Within r²SCAN, PtAl [P213] (remark: not checked against measurements) is found to have a bulk ballistic conductance per area at 300 K (along [10-1]) of 0.196 ×10¹⁵ S/m².